Be2SnSiSb2As2 [P1]
functional: DFT-LDA
remark: doubtful: it includes the strain energy of another functional's geometry
Be2SnSiAs4–Be2SnSiSb4 mixing energy (I-4 endmembers as reference): 14.24 meV/atom